Relaxed structures from a DFT study of interstitial O near the interface of amorphous Al2O3 on amorphous InGaZnO4

They can include metastable forms and reference structures, such as a clean host or a free molecule. Learned potentials proposed many of the starting structures, and made any amorphous part.

A periodic cell (Al52Ga20In20O159Zn20, charge -1, net moment 1 μB), relaxed in HSE06:
271
Lattice="11 0 0 0 11 0 0 0 25.6374" pbc="T T T"
O 7.629 9.659 0.006
O 5.287 6.929 0.081
Ga 8.261 3.701 0.249
O 0.18 9.881 0.233
In 2.502 3.864 0.465
Zn 6.873 0.297 0.631
Zn 3.496 0.527 0.632
Ga 5.538 5.202 0.939
O 8.921 5.276 0.995
O 5.787 3.193 1.113
In 10.898 6.088 1.072
In 3.408 7.391 1.074
O 1.312 7.691 1.105
In 9.253 8.953 1.122
O 3.714 5.273 1.391
O 7.149 8.083 1.545
O 3.032 2.17 1.639
O 9.038 2.641 1.578
Zn 10.944 2.864 1.647
O 3.273 9.829 1.567
O 0.343 0.933 1.73
Zn 1.401 9.655 1.783
O 0.833 4.49 2.196
O 5.785 0.258 2.325
Ga 5.732 2.097 2.525
O 9.802 7.409 2.509
O 8.789 10.493 2.546
O 6.332 5.552 2.66
Zn 8.478 5.769 2.853
O 4.284 7.728 2.966
Ga 10.363 0.234 3.106
Ga 2.814 2.023 3.445
In 4.213 9.896 3.419
Zn 8.826 2.818 3.485
O 0.46 9.712 3.515
O 7.114 2.055 3.74
O 1.291 6.772 3.762
In 6.186 7.436 3.788
O 4.573 2.679 3.855
Zn 5.001 4.739 3.915
Ga 1.393 4.915 3.944
Ga 10.883 7.918 3.908
In 7.335 10.938 4.122
O 2.902 0.372 4.185
O 9.282 4.507 4.219
O 1.608 3.031 4.33
O 10.094 1.441 4.473
Zn 3.104 7.098 4.48
O 5.938 9.412 4.529
O 3.237 5.141 4.601
O 7.93 6.911 4.744
Zn 1.669 10.106 5.086
O 3.138 8.872 5.188
O 6.184 4.235 5.418
Ga 5.702 2.45 5.452
O 8.699 10.121 5.496
Zn 0.108 3.003 5.639
O 10.563 8.096 5.665
In 8.172 5.046 5.846
O 5.218 6.805 5.792
O 6.667 0.999 5.942
O 0.817 4.932 5.864
In 8.557 8.229 6.349
In 2.764 4.089 6.403
In 9.808 0.535 6.473
O 4.178 2.411 6.583
In 4.732 8.615 6.588
Zn 0.161 6.542 6.711
O 0.817 10.717 6.731
Zn 2.779 1.014 7.071
O 9.788 2.588 7.052
O 1.509 2.563 7.173
Zn 5.61 5.446 7.239
O 4.323 10.592 7.203
O 9.209 6.381 7.269
O 6.869 8.836 7.562
O 7.401 4.414 7.688
O 1.461 7.625 7.671
In 6.466 10.979 7.696
O 4.019 4.572 7.993
Ga 0.82 9.311 7.966
O 8.498 0.448 8.162
In 8.128 2.602 8.475
Ga 4.449 2.77 8.548
O 6.127 1.945 8.704
O 4.284 8.356 8.714
In 0.251 3.048 8.813
O 10.14 9.173 8.763
Zn 8.411 5.58 8.945
Ga 3.926 10.221 9.029
O 3.382 1.21 9.072
O 5.996 6.142 9.181
Zn 2.425 7.486 9.303
O 2.073 9.822 9.292
O 0.036 1.154 9.633
O 9.413 3.858 9.6
In 6.299 8.184 9.579
O 5.733 10.371 9.733
O 1.679 3.97 9.976
In 9.455 10.941 10.01
Zn 1.769 0.539 10.156
O 8.304 7.141 10.19
Ga 10.007 7.943 10.194
Ga 4.767 5.343 10.304
O 4.523 3.492 10.351
O 0.483 6.948 10.43
Zn 6.175 1.228 10.576
O 8.128 1.482 10.597
O 3.325 6.53 10.656
Ga 2.862 3.105 11.167
O 9.764 9.397 11.38
In 1.173 5.393 11.592
O 2.21 1.494 11.742
In 9.19 2.857 11.71
O 5.897 8.525 11.942
O 3.378 9.386 11.905
O 5.487 5.96 11.972
Zn 7.555 6.298 11.959
Ga 4.239 7.565 11.97
O 5.285 1.233 12.248
O 10.958 3.708 12.17
O 8.158 4.545 12.405
O 2.845 4.38 12.461
Zn 4.973 10.357 12.459
O 10.172 1.169 12.861
Ga 1.004 1.312 13.125
O 8.292 7.756 13.221
Ga 9.801 8.925 13.158
Zn 4.356 4.984 13.427
Ga 2.279 9.108 13.374
O 3.318 7.316 13.514
O 0.555 8.264 13.481
Ga 5.935 2.076 13.715
O 0.557 5.603 13.67
O 7.788 2.212 13.81
Ga 6.679 8.439 13.767
Al 0.011 3.983 13.924
O 5.875 3.884 13.992
O 1.556 10.773 13.962
Al 7.775 4.076 14.064
O 6.24 10.19 14.079
O 1.065 2.652 14.364
O 9.499 9.928 14.639
Al 0.641 6.955 14.7
In 9.299 1.061 14.82
O 9.491 3.845 14.848
O 7.483 5.573 15.052
O 3.103 9.202 15.12
O 5.748 7.599 15.221
Al 3.664 7.49 15.35
O 5.312 1.459 15.384
O 4.153 5.69 15.393
O 1.997 6.745 15.745
O 10.198 7.217 15.654
Al 1.966 10.424 15.721
Al 6.176 10.93 15.68
Al 5.852 5.654 15.845
O 3.084 3.417 15.92
Al 1.412 2.541 16.142
Al 8.626 6.48 16.105
Al 9.835 8.957 16.105
O 7.814 0.296 16.225
Al 2.505 5.069 16.195
O 2.246 1.009 16.333
O 10.547 1.875 16.424
O 0.718 4.271 16.422
O 8.184 8.24 16.38
O 0.477 9.631 16.407
Al 4.59 2.73 16.475
Al 9.851 3.565 16.69
O 5.764 4.063 16.792
O 5.522 9.745 16.781
Al 6.498 8.212 16.937
O 8.09 2.757 17.214
O 8.918 5.105 17.206
O 3.99 7.665 17.34
O 6.669 6.375 17.362
Al 7.304 4.255 17.632
O 2.715 10.138 17.665
Al 7.885 1.118 17.79
Al 4.206 9.326 17.877
O 4.279 1.882 17.972
O 2.604 5.253 17.96
O 1.528 2.531 18.132
Al 0.998 9.535 18.122
Al 2.613 1.021 18.196
O 10.271 3.46 18.537
Al 1.115 4.317 18.516
Al 2.84 6.9 18.485
O 1.41 7.907 18.621
O 10.194 9.043 18.567
O 6.479 0.514 18.663
O 9.324 0.757 18.74
Al 10.877 1.766 18.7
O 6.737 8.483 18.707
O 0.862 0.172 18.845
O 0.07 5.723 18.857
Al 7.187 6.788 19.142
Al 9.434 5.01 19.235
O 7.481 4.659 19.333
O 8.919 6.801 19.344
Al 10.691 7.393 19.289
Al 5.089 1.428 19.513
O 4.552 9.443 19.601
Al 9.45 10.249 19.651
Al 6.33 9.906 19.821
O 3.312 0.822 19.946
O 3.508 6.745 20.125
O 1.795 4.246 20.326
O 5.956 2.768 20.447
O 5.994 6.311 20.352
O 0.395 1.864 20.487
O 7.966 10.119 20.507
Al 0.946 0.154 20.726
Al 6.171 4.559 20.767
O 1.986 9.69 20.812
O 5.602 0.33 20.927
O 9.748 4.691 20.967
O 0.095 7.422 21.015
Al 3.704 10.311 20.982
Al 2.893 5.412 21.078
O 10.4 10.343 21.084
Al 4.945 7.475 21.231
Al 1.249 2.994 21.448
O 6.2 8.755 21.506
O 4.326 4.497 21.62
Al 6.572 1.643 21.795
Al 0.032 5.757 21.84
Al 1.646 8.142 21.793
O 3.579 8.427 22.088
O 8.22 2.336 22.22
O 1.817 6.264 22.195
Al 7.583 9.614 22.153
O 7.152 4.844 22.308
Al 8.828 4.192 22.402
O 0.978 0.386 22.533
O 2.618 2.416 22.492
O 0.425 3.969 22.638
O 3.861 10.939 22.78
Al 4.087 3.292 22.871
Al 10.572 10.197 22.864
O 7.021 0.113 23.048
O 5.091 6.667 22.979
O 9.034 9.037 22.987
O 5.563 2.355 23.104
O 9.733 5.923 23.103
Al 2.431 0.811 23.295
O 0.713 8.818 23.276
Al 6.491 5.83 23.653
Al 4.146 7.991 23.725
Al 5.349 10.832 23.747
Al 8.623 1.648 23.813
Al 9.199 7.436 23.783
O 9.959 0.518 24.148
O 9.28 3.503 24.173
Al 0.056 3.879 24.314
O 7.507 7.168 24.265
O 5.356 9.158 24.375
O 4.005 3.5 24.635
O 2.754 7.992 24.76
O 2.077 0.514 24.954
Al 5.676 2.668 24.956
O 6.559 4.575 24.98
Al 0.961 8.386 25.007
O 7.462 1.978 25.143
O 5.154 0.843 25.214
O 0.969 5.085 25.191
O 10.196 7.636 25.235
O 0.54 2.544 25.354
Al 6.538 8.195 25.429
Al 0.364 0.702 25.489

A periodic cell (Al52Ga20In20O159Zn20, charge -1, net moment 1 μB), relaxed in HSE06:
271
Lattice="11 0 0 0 11 0 0 0 25.6374" pbc="T T T"
O 5.311 6.973 0.068
Ga 8.258 3.726 0.244
O 0.188 9.9 0.22
In 2.516 3.91 0.463
Zn 6.891 0.317 0.622
Zn 3.514 0.542 0.631
Ga 5.568 5.272 0.961
O 8.92 5.295 0.994
O 5.826 3.254 1.129
In 10.894 6.115 1.108
In 3.444 7.446 1.051
O 1.326 7.704 1.107
In 9.23 8.98 1.097
O 3.734 5.319 1.388
O 7.209 8.181 1.431
O 3.046 2.203 1.619
O 9.029 2.661 1.583
Zn 10.934 2.88 1.61
O 3.277 9.827 1.56
O 0.36 0.956 1.713
Zn 1.396 9.665 1.777
O 0.84 4.479 2.191
O 5.786 0.31 2.285
Ga 5.766 2.131 2.523
O 9.737 7.436 2.538
O 8.769 10.552 2.5
O 6.329 5.636 2.72
Zn 8.399 5.825 2.829
O 4.307 7.729 2.979
Ga 10.34 0.278 3.062
Ga 2.83 2.036 3.416
In 4.24 9.907 3.406
Zn 8.82 2.87 3.486
O 0.398 9.727 3.484
O 1.161 6.741 3.736
O 7.118 2.076 3.781
O 4.583 2.697 3.848
Zn 4.993 4.722 3.892
Ga 1.363 4.895 3.943
Ga 10.806 7.953 3.938
O 2.902 0.378 4.136
In 6.061 7.416 4.138
In 7.349 10.928 4.105
O 9.242 4.578 4.197
Zn 2.98 7.112 4.283
O 1.637 3.026 4.35
O 5.955 9.456 4.447
O 10.094 1.466 4.455
O 3.224 5.174 4.557
O 7.874 6.951 4.965
Zn 1.605 10.188 5.008
O 2.986 8.855 5.089
Ga 5.717 2.448 5.453
O 6.161 4.259 5.454
O 8.712 10.089 5.49
Zn 0.134 2.973 5.656
O 10.622 8.132 5.726
O 6.623 0.951 5.943
O 0.848 4.924 5.872
In 8.215 5.054 5.893
O 5.066 6.884 6.017
In 9.764 0.55 6.445
In 2.794 4.054 6.352
In 8.636 8.247 6.525
O 4.166 2.355 6.566
Zn 0.279 6.565 6.698
O 0.816 10.755 6.704
In 3.928 8.352 6.874
O 9.76 2.601 7.024
Zn 2.762 0.975 7.084
O 1.51 2.553 7.174
Zn 5.62 5.446 7.31
O 9.371 6.335 7.329
O 4.172 10.444 7.265
O 1.737 7.727 7.587
In 6.39 10.853 7.643
O 7.421 4.448 7.725
O 7.061 8.843 7.792
Ga 0.833 9.336 7.905
O 4.003 4.531 7.973
O 8.458 0.442 8.13
In 8.095 2.577 8.461
Ga 4.436 2.753 8.535
O 6.1 1.914 8.658
O 10.155 9.094 8.663
In 0.253 3.032 8.803
Zn 8.534 5.533 8.966
O 4.211 8.363 8.973
O 3.349 1.203 9.105
O 5.927 6.145 9.229
Ga 3.898 10.262 9.152
O 1.996 9.809 9.333
Zn 2.285 7.623 9.533
O 10.988 1.128 9.593
O 9.425 3.804 9.596
In 6.299 8.169 9.629
O 5.706 10.406 9.761
In 9.396 10.921 9.949
O 1.689 3.925 9.984
Ga 9.999 7.921 10.147
Zn 1.694 0.535 10.171
O 8.343 7.066 10.208
O 4.528 3.472 10.346
Ga 4.723 5.328 10.342
O 0.511 6.954 10.377
Zn 6.157 1.245 10.551
O 8.111 1.477 10.585
O 3.244 6.472 10.74
Ga 2.882 3.052 11.167
O 9.764 9.387 11.313
In 1.232 5.37 11.576
O 2.198 1.457 11.745
In 9.194 2.835 11.704
O 5.897 8.514 11.935
O 3.379 9.384 11.886
O 5.466 5.956 12
Zn 7.556 6.273 11.96
Ga 4.236 7.546 11.985
O 5.279 1.238 12.241
O 10.952 3.721 12.153
O 8.148 4.521 12.394
Zn 4.991 10.355 12.43
O 2.865 4.308 12.479
O 10.175 1.168 12.854
Ga 1.003 1.31 13.138
Ga 9.803 8.93 13.109
O 8.296 7.763 13.191
Zn 4.356 4.947 13.447
O 0.558 8.273 13.439
Ga 2.291 9.125 13.375
O 3.302 7.344 13.525
O 0.593 5.607 13.636
Ga 5.943 2.065 13.709
O 7.796 2.204 13.81
Ga 6.689 8.442 13.763
Al 0.016 3.995 13.904
O 5.885 3.87 13.998
O 1.552 10.774 13.974
Al 7.777 4.072 14.061
O 6.247 10.194 14.066
O 1.065 2.664 14.356
O 9.501 9.931 14.593
Al 0.655 6.964 14.663
In 9.304 1.063 14.817
O 9.497 3.866 14.833
O 7.481 5.582 15.034
O 3.11 9.219 15.124
O 5.756 7.61 15.214
O 5.318 1.461 15.384
O 4.156 5.702 15.384
Al 3.662 7.504 15.355
O 10.201 7.22 15.603
O 1.992 6.756 15.736
Al 1.969 10.43 15.735
Al 6.183 10.934 15.672
Al 5.856 5.672 15.844
O 3.089 3.429 15.91
Al 1.413 2.554 16.135
Al 8.636 6.483 16.08
Al 9.841 8.959 16.052
O 7.825 0.291 16.218
Al 2.503 5.08 16.188
O 2.245 1.023 16.33
O 10.548 1.889 16.407
O 0.721 4.285 16.409
O 8.198 8.245 16.362
O 0.464 9.64 16.406
Al 4.595 2.74 16.468
Al 9.857 3.578 16.678
O 5.768 4.078 16.788
O 5.527 9.75 16.772
Al 6.513 8.226 16.931
O 8.093 2.765 17.196
O 8.92 5.117 17.189
O 3.988 7.676 17.329
O 6.672 6.392 17.355
Al 7.311 4.263 17.625
O 2.709 10.146 17.654
Al 7.891 1.127 17.781
Al 4.206 9.338 17.866
O 4.277 1.895 17.966
O 2.606 5.266 17.952
O 1.528 2.55 18.125
Al 0.988 9.546 18.128
Al 2.611 1.036 18.193
O 10.27 3.474 18.527
Al 1.12 4.333 18.515
Al 2.841 6.912 18.479
O 6.48 0.53 18.648
O 1.412 7.916 18.612
O 10.206 9.059 18.595
O 9.329 0.776 18.734
Al 10.88 1.785 18.704
O 6.751 8.501 18.698
O 0.867 0.193 18.839
O 0.072 5.736 18.85
Al 7.194 6.804 19.134
Al 9.438 5.022 19.235
O 7.489 4.668 19.325
O 8.924 6.811 19.338
Al 10.693 7.405 19.289
Al 5.09 1.442 19.506
O 4.556 9.457 19.589
Al 9.455 10.272 19.655
Al 6.335 9.923 19.815
O 3.312 0.831 19.94
O 3.515 6.761 20.115
O 1.802 4.268 20.323
O 5.999 6.327 20.339
O 5.957 2.785 20.436
O 0.405 1.888 20.486
O 7.969 10.143 20.502
Al 0.954 0.176 20.724
Al 6.173 4.575 20.759
O 1.98 9.703 20.797
O 5.608 0.348 20.916
O 9.757 4.703 20.966
O 0.097 7.433 21.013
Al 3.703 10.316 20.978
Al 2.902 5.433 21.076
O 10.403 10.38 21.086
Al 4.952 7.496 21.216
Al 1.259 3.017 21.449
O 6.209 8.772 21.49
O 4.334 4.517 21.614
Al 6.577 1.663 21.787
Al 0.043 5.771 21.84
Al 1.643 8.162 21.785
O 3.586 8.463 22.064
Al 7.589 9.635 22.148
O 8.224 2.362 22.211
O 1.83 6.291 22.191
O 7.151 4.867 22.299
Al 8.826 4.215 22.4
O 0.993 0.403 22.53
O 2.628 2.439 22.489
O 0.448 4.001 22.64
O 3.868 10.965 22.768
Al 4.096 3.316 22.869
Al 10.577 10.22 22.862
O 7.028 0.144 23.031
O 5.085 6.696 22.964
O 9.046 9.059 22.971
O 5.571 2.379 23.099
O 9.743 5.941 23.099
Al 2.443 0.836 23.293
O 0.715 8.835 23.27
Al 6.488 5.858 23.64
Al 4.146 8.028 23.703
Al 5.357 10.877 23.737
Al 8.628 1.673 23.804
Al 9.213 7.459 23.772
O 9.967 0.544 24.136
O 9.286 3.529 24.164
O 7.511 7.202 24.216
Al 0.059 3.913 24.313
O 5.353 9.196 24.348
O 4.015 3.532 24.633
O 2.758 8.02 24.745
O 2.092 0.534 24.951
Al 5.684 2.71 24.959
O 6.561 4.616 24.977
Al 0.961 8.398 25.002
O 7.466 2.016 25.133
O 5.158 0.883 25.206
O 0.962 5.113 25.209
O 10.202 7.65 25.235
O 0.542 2.564 25.333
Al 6.559 8.246 25.374
Al 0.377 0.72 25.471
O 7.66 9.73 25.538

A periodic cell (Al52Ga20In20O159Zn20, charge -2), relaxed in HSE06:
271
Lattice="11 0 0 0 11 0 0 0 25.6374" pbc="T T T"
O 5.279 6.965 0.07
Ga 8.263 3.675 0.238
O 0.212 9.904 0.204
In 2.498 3.858 0.463
Zn 6.898 0.247 0.618
Zn 3.513 0.529 0.641
Ga 5.536 5.211 0.916
O 8.947 5.248 0.948
In 10.899 6.102 1.044
O 5.78 3.181 1.094
In 3.396 7.388 1.089
O 1.309 7.703 1.12
In 9.117 8.925 1.135
O 3.712 5.275 1.362
O 3.027 2.169 1.649
O 9.034 2.636 1.592
O 7.206 8.019 1.576
O 3.261 9.854 1.603
O 0.336 0.939 1.731
Zn 10.942 2.874 1.664
Zn 1.382 9.673 1.77
O 0.83 4.514 2.183
O 5.792 0.255 2.317
Ga 5.72 2.096 2.51
O 9.815 7.374 2.518
O 6.334 5.481 2.632
O 8.766 10.498 2.556
Zn 8.477 5.729 2.791
O 4.291 7.71 2.97
Ga 10.346 0.232 3.094
In 6.333 7.561 3.388
Ga 2.807 2.028 3.456
Zn 8.812 2.819 3.497
O 0.452 9.716 3.513
In 4.173 9.884 3.462
O 7.092 2.069 3.747
O 1.366 6.782 3.807
O 4.567 2.665 3.852
Zn 5.036 4.787 3.929
Ga 1.411 4.921 3.929
Ga 10.931 7.896 3.879
In 7.307 10.947 4.113
O 9.24 4.527 4.216
O 2.893 0.398 4.254
O 1.543 3.02 4.28
O 10.07 1.433 4.472
O 5.939 9.381 4.505
O 3.239 5.06 4.579
Zn 3.224 7.046 4.573
O 7.775 6.928 4.753
Zn 1.643 10.089 5.089
O 3.133 8.885 5.182
Ga 5.694 2.448 5.431
O 6.158 4.232 5.44
O 8.664 10.13 5.5
Zn 0.111 3.004 5.634
O 10.529 8.075 5.625
In 8.095 5.082 5.818
O 6.656 1 5.945
O 0.828 4.927 5.872
O 4.968 6.722 5.934
In 8.512 8.219 6.276
In 2.776 4.104 6.419
In 9.796 0.531 6.46
O 4.189 2.421 6.593
In 4.769 8.618 6.555
Zn 0.136 6.541 6.683
O 0.785 10.697 6.734
Zn 2.811 1.008 7.014
O 9.804 2.581 7.059
O 1.526 2.548 7.159
O 9.175 6.391 7.24
O 4.332 10.584 7.2
Zn 5.56 5.449 7.298
O 6.853 8.832 7.552
O 7.384 4.423 7.697
O 1.42 7.617 7.686
In 6.472 10.98 7.698
Ga 0.802 9.308 7.98
O 3.982 4.542 8.064
O 8.497 0.459 8.165
In 8.124 2.613 8.459
Ga 4.441 2.748 8.565
O 6.127 1.943 8.715
O 4.281 8.363 8.738
In 0.257 3.037 8.792
O 10.133 9.187 8.797
Zn 8.418 5.589 8.924
Ga 3.925 10.221 9.023
O 3.381 1.193 9.07
O 5.978 6.132 9.219
Zn 2.462 7.482 9.266
O 2.068 9.82 9.291
O 9.417 3.857 9.593
In 6.29 8.179 9.568
O 0.03 1.168 9.668
O 5.74 10.369 9.739
O 1.67 3.953 9.985
In 9.45 10.943 10.013
Zn 1.767 0.538 10.148
O 8.289 7.14 10.189
Ga 9.991 7.947 10.212
Ga 4.739 5.32 10.315
O 4.524 3.465 10.386
O 0.451 6.939 10.451
Zn 6.178 1.226 10.581
O 8.127 1.482 10.609
O 3.299 6.518 10.663
Ga 2.852 3.095 11.177
O 9.742 9.4 11.4
In 1.173 5.395 11.589
O 2.211 1.48 11.748
In 9.201 2.868 11.686
Zn 7.537 6.29 11.948
O 3.376 9.38 11.909
O 5.466 5.951 11.985
Ga 4.229 7.555 11.97
O 5.89 8.513 11.96
O 10.958 3.713 12.178
O 5.291 1.219 12.258
O 8.152 4.54 12.405
O 2.835 4.372 12.47
Zn 4.979 10.344 12.455
O 10.171 1.174 12.868
Ga 1.003 1.308 13.128
O 8.289 7.741 13.231
Ga 9.794 8.917 13.17
Zn 4.351 4.972 13.433
Ga 2.279 9.106 13.377
O 3.31 7.314 13.52
O 0.554 8.265 13.489
Ga 5.938 2.067 13.72
O 0.563 5.602 13.678
O 7.787 2.209 13.829
Ga 6.676 8.431 13.772
Al 0.014 3.983 13.928
O 5.872 3.876 13.998
O 1.557 10.771 13.968
Al 7.776 4.071 14.066
O 6.249 10.184 14.087
O 1.068 2.651 14.366
Al 0.644 6.955 14.705
O 9.5 9.923 14.652
In 9.303 1.058 14.822
O 9.493 3.851 14.852
O 7.481 5.568 15.056
O 3.11 9.203 15.121
O 5.747 7.594 15.229
O 5.314 1.453 15.391
O 4.153 5.687 15.397
Al 3.666 7.49 15.353
O 10.202 7.217 15.66
Al 1.973 10.423 15.725
Al 6.185 10.927 15.687
O 1.999 6.747 15.752
O 3.087 3.417 15.921
Al 5.852 5.654 15.851
Al 1.413 2.542 16.144
Al 8.63 6.477 16.103
Al 9.839 8.955 16.121
O 7.822 0.296 16.23
Al 2.506 5.07 16.198
O 2.248 1.01 16.334
O 10.549 1.878 16.423
O 0.722 4.273 16.421
O 8.185 8.234 16.383
O 0.484 9.631 16.409
Al 4.593 2.729 16.475
Al 9.852 3.567 16.694
O 5.766 4.062 16.797
O 5.529 9.741 16.785
Al 6.5 8.207 16.944
O 8.093 2.762 17.22
O 8.92 5.107 17.207
O 3.995 7.665 17.343
O 6.668 6.371 17.369
Al 7.306 4.261 17.639
O 2.723 10.138 17.66
Al 7.892 1.121 17.794
Al 4.212 9.326 17.882
O 4.279 1.882 17.971
O 2.609 5.255 17.962
O 1.531 2.535 18.13
Al 1.006 9.536 18.123
Al 2.615 1.022 18.197
O 10.274 3.462 18.54
Al 1.12 4.32 18.522
Al 2.845 6.902 18.491
O 1.413 7.907 18.612
O 10.197 9.045 18.561
O 6.483 0.519 18.657
O 9.333 0.76 18.74
Al 10.884 1.769 18.71
O 6.744 8.482 18.711
O 0.873 0.175 18.84
O 0.072 5.726 18.849
Al 9.439 5.015 19.243
Al 7.191 6.787 19.153
O 7.486 4.668 19.338
O 8.925 6.806 19.348
Al 10.7 7.394 19.292
Al 5.093 1.432 19.51
O 4.559 9.448 19.601
Al 9.459 10.252 19.655
Al 6.336 9.904 19.83
O 3.309 0.825 19.945
O 3.507 6.753 20.131
O 1.802 4.249 20.323
O 5.957 2.774 20.439
O 5.993 6.317 20.358
O 0.409 1.864 20.486
O 7.975 10.125 20.508
Al 0.974 0.152 20.724
Al 6.169 4.565 20.781
O 2.01 9.681 20.804
O 5.599 0.334 20.913
O 9.756 4.697 20.972
O 0.117 7.42 21.011
Al 3.722 10.318 20.989
Al 2.896 5.417 21.082
O 10.423 10.349 21.074
Al 4.952 7.477 21.26
Al 1.258 2.998 21.449
O 6.209 8.764 21.505
O 4.332 4.504 21.615
Al 6.572 1.644 21.794
Al 1.67 8.143 21.808
Al 0.039 5.765 21.855
O 3.591 8.421 22.119
O 8.221 2.342 22.202
O 1.827 6.261 22.204
Al 7.596 9.619 22.163
O 7.159 4.857 22.311
Al 8.829 4.194 22.406
O 1.013 0.38 22.523
O 2.632 2.423 22.478
O 0.437 3.973 22.637
O 3.884 10.948 22.776
Al 4.094 3.304 22.873
O 9.061 9.031 22.949
Al 10.589 10.199 22.861
O 7.024 0.137 23.017
O 5.103 6.664 22.982
O 5.571 2.373 23.095
O 9.74 5.937 23.107
Al 2.456 0.822 23.294
O 0.727 8.82 23.271
Al 6.509 5.849 23.669
Al 8.62 1.634 23.793
Al 9.204 7.453 23.793
Al 4.17 7.976 23.773
Al 5.368 10.823 23.76
O 9.982 0.536 24.11
O 9.287 3.503 24.152
Al 0.056 3.884 24.314
O 7.517 7.183 24.277
O 5.361 9.165 24.39
O 4.001 3.496 24.631
O 2.75 8 24.773
O 2.1 0.558 24.954
Al 5.679 2.662 24.953
O 6.553 4.584 24.974
Al 0.958 8.408 25.015
O 7.471 1.992 25.123
O 5.161 0.848 25.209
O 0.98 5.09 25.175
O 10.202 7.654 25.24
O 0.532 2.554 25.362
Al 0.375 0.708 25.483
Al 6.588 8.243 25.489
O 7.69 9.727 25.468
